At the PET-OMat-S (machine-learned potential) level, Ti2PtN in R-3m shows a ΔEf of -1.3 eV atom⁻¹.

At the r2SCAN meta-GGA level, hexagonal TiAlC2 in P-6m2 shows a ΔEf of -0.2 eV atom⁻¹.

At the MS0 level, orthorhombic Li2PbGeSe2S2 in Fmm2 shows a harmonic average of the effective mass of holes over crystal directions of 0.472 m_0 and an enthalpy of mixing ΔH_mix from the I-42m end members Li2PbGeSe4 and Li2PbGeS4 of 6.296 meV per atom.

At the r2SCAN meta-GGA level, trigonal AuAs in P-3m1 (keeping the PtAs lattice) shows a DOS within ~0.2 eV of EF of 0.368 states/eV per atom, a mean Fermi velocity ⟨vF⟩ of 8.598 10⁵ m/s, an unscreened plasma energy averaged over polarisation directions of 6.946 eV, a Drude ħω_p (ab-plane component) of 7.269 eV, a Drude plasma energy ħω_p along the c axis of 6.252 eV and a directionally averaged resistivity–mean free path product of 11.06 10⁻¹⁶ Ω m².

At the DFT (PBEsol) level, monoclinic Ga3Te2 in C2/m shows a theoretical energy band gap of 0.0 eV.

According to DFT (PBEsol), orthorhombic Nb2PdSi2 in Immm (uniaxial strain ε = +0.75% along [100]) has an average volume per atom of 15 Å³/atom.

According to DD-RSH-CAM+SOC, monoclinic In2O3 in C2/m has a theoretical direct band gap of 3.105 eV. Experiment gives In2O3 (Ia-3) a band gap of 2.6 eV.

According to MS1, cubic Mg2Ta2O7 in Fd-3m has an average volume per atom of 12 Å³/atom.